## Cs₂Ta₄O₁₁ (R3̄m)
r²SCAN results
formation energy: -2.88 eV/atom

## LBO (Pna2₁), gap: HSE06, wavelength: 589, thickness: 500
r²SCAN with independent particles and HSE06's gap, at 589 nm results
refractive index at 589 nm, if that lies below the direct gap: 1.66
birefringence at 589 nm, if that lies below the direct gap: 0.005

## PbAu₂O₄ (I4₁/a)
r²SCAN+rVV10 results
formation energy: -0.63 eV/atom

## monoclinic Ni₄B₃
r²SCAN results
mismatch between the filled Ni d states and copper's: 0.58 eV

## Cs₂ZnCo₂Se₄ (P4₂/nnm)
r²SCAN+rVV10 results
formation energy: -0.83 eV/atom

## Tl₂C₆S (R3̄m)
r²SCAN+rVV10 results
density: 5.33 g/cm³
cohesive energy: 6.11 eV/atom
states at Fermi level: 0.024 per eV per atom

## Ba₂LaInO₅ (Ima2)
r²SCAN results
volume: 19.1 Å³/atom

## dibasic sodium phosphate (P2₁)
r²SCAN results
volume: 11.3 Å³/atom

## CaAuGe (P6̄m2)
r²SCAN results
bulk modulus: 66 GPa

## K₂CdO₂ (Pbcn)
r²SCAN results
net magnetic moment: 0.00 μB/atom

## Sb₃C₁₆F₉ (P3)
r²SCAN+rVV10 results
net magnetic moment: 0.00 μB/atom

## Na₃Mn₃BiP₂ (C2/m)
r²SCAN+rVV10 results
net magnetic moment: 0.00 μB/atom

## Sc2BeC2 (I4/mmm)
r²SCAN+rVV10 results
formation energy: -0.51 eV/atom

## Li₅Ga₄ (P3̄m1)
r²SCAN results
formation energy: -0.37 eV/atom

## NbMoO₂F₄ (C2/m)
r²SCAN+U results
net magnetic moment: 0.00 μB/atom

## Co₅O₈ (F4̄3m)
GGA-PBE results
density: 5.39 g/cm³
energy above competing phases: 31 meV/atom
cohesive energy: 4.84 eV/atom
states at Fermi level: 0.99 per eV per atom

## iron orthotantalate (P2/c)
r²SCAN+U results
largest atomic moment: 4.00 μB
magnetisation: 0.00 T
lead of parallel spins over the best other order: -23 meV per magnetic atom
measured: FeTaO4 (P42/mnm): ordered moment = 2.96 μB (for Fe, 77 K)

## Rb₂Ca(CO₃)₂ (R3̄m)
r²SCAN results
bulk modulus: 47 GPa

## LiZn₂BO₄ (Pmn2₁)
r²SCAN results
density: 4.65 g/cm³
cohesive energy: 4.85 eV/atom

## α-titanium nitride bromide
HSE06+D3 results
computed least direct gap: 1.59 eV
density: 4.49 g/cm³

## AcSCl (F-43m)
HSE results
computed band gap: 4.73 eV

## Na₂FeF₄ (Pbam)
r²SCAN results
volume: 12.2 Å³/atom

## TlInZr₂Te₄ (P3̄m1)
r²SCAN results
bulk modulus: 37 GPa

## KNaIn2Te4 (I422)
GGA-PBEsol results
density: 5.26 g/cm³

## O1-cobalt(IV) oxide (P3̄m1)
r²SCAN+U results
net magnetic moment: 0.00 μB/atom

## Ca₃In₂As₄ (Pnnm), gap: G0W0, wavelength: 589, thickness: 500
r²SCAN results
computed Kane energy of the transition across the least direct gap: 2.44 eV

## CsPdSn (I4̄2m)
r²SCAN results
volume: 34.4 Å³/atom

## Mn₈FeGe (P2₁)
r²SCAN results
density: 6.77 g/cm³
energy above competing phases: 72 meV/atom
cohesive energy: 3.42 eV/atom
states at Fermi level: 0.75 per eV per atom

## YMn4Fe4Ga4 (I4/mmm)
GGA-PBE results
largest atomic moment: 2.72 μB
magnetisation: 0.00 T
size of the spin polarisation at Fermi level: 0.0 %
lead of parallel spins over the best other order: -5 meV per magnetic atom

## VMnP₂ (Pmn2₁)
r²SCAN results
spin polarisation of a current along its best direction: 0.0 %
largest altermagnetic splitting: 0.00 eV
mean altermagnetic splitting: 0.000 eV
lead of the best altermagnetic order over the best other: -24.8 meV per magnetic atom

## MgNi₂In₃Sn₂ (Amm2), spin-unpolarized
r²SCAN results
bulk modulus: 74 GPa

## K2Ni2CoF9 (P3m1)
r²SCAN+U results
largest atomic moment: 3.10 μB
magnetisation: 0.00 T
lead of parallel spins over the best other order: -113 meV per magnetic atom